DFT results

According to DFT-HSE06, a neutral aluminum-on-indium antisite defect in InAl3P2Sb2 in Cmm2 (32-atom cell) has a computed widest gap near the Fermi level of 1.120 eV and a computed gap between filled and empty levels of 1.120 eV. At the DD-RSH-CAM level, ilmenite-type ZnGeO3 shows a computed widest gap near the Fermi level of 6.105 eV and a computed gap between filled and empty levels of 6.105 eV. According to DFT-HSE06, a zirconium substitutional on calcium in fluorite CaF2 (1 in 8) has a computed widest gap near the Fermi level of 7.381 eV, a computed gap between filled and empty levels of 1.812 eV, a net spin moment of the cell of 2 μB and a largest spin moment on one atom of 1.414 μB. Experimentally, undoped CaF2 (fluorite, Fm-3m) has a band gap of 12.2 eV (low temperature). According to RS-DDH, a neutral zinc-on-cadmium antisite defect in MgCdZnO3 in P63mc (48-atom cell) has a computed widest gap near the Fermi level of 2.727 eV and a computed gap between filled and empty levels of 2.727 eV. At the DFT-r2SCAN level, a chromium substitutional on rhodium in Rb2K2RhO4 in C2/m (1 in 4) shows a computed widest gap near the Fermi level of 0.510 eV and a computed gap between filled and empty levels of 0.019 eV. According to DFT-r2SCAN, a neutral native strontium interstitial in Cs2SrMnBr6 in P-3m1 (30-atom cell) (remark: doubtful: the moment doesn't fit the electron count, so bands are partly filled on this k-mesh) has a computed widest gap near the Fermi level of 1.484 eV and a computed gap between filled and empty levels of 0.000 eV. At the HSE06+D3(BJ) level, a neutral oxygen vacancy (site 3 of 3) in PtS2O8 in C2/m (33-atom cell) shows a computed widest gap near the Fermi level of 3.369 eV and a computed gap between filled and empty levels of 3.369 eV. At the DFT (LDA) level, a platinum substitutional on silicon in wurtz-stannite Cu2CdSiS4 (1 in 4) shows a computed widest gap near the Fermi level of 0.445 eV and a computed gap between filled and empty levels of 0.000 eV. When undoped Cu2CdSiS4 (wurtz-stannite, Pmn21) is measured, the band gap is 2.45 eV (300 K, indirect). At the DFT-HSE06 level, SrP in P-62m shows a computed widest gap near the Fermi level of 1.159 eV and a computed gap between filled and empty levels of 1.159 eV. According to GW (G0W0@r2SCAN), a tantalum substitutional on niobium (site 5 of 5) in Nb2AsP in C2 (1 in 16) (remark: doubtful: the k-points may have missed a band edge, or a crossing of bands) has a computed widest gap near the Fermi level of 0.247 eV and a computed gap between filled and empty levels of 0.247 eV. According to DFT-HSE06, a neutral zinc-on-cadmium antisite defect (site 1 of 4) in Cd4HgZn3Se8 in P3m1 (48-atom cell) has a computed widest gap near the Fermi level of 1.143 eV and a computed gap between filled and empty levels of 1.143 eV. At the PBEsol0 level, YAuOSe in Cmme shows a computed widest gap near the Fermi level of 1.780 eV and a computed gap between filled and empty levels of 1.780 eV.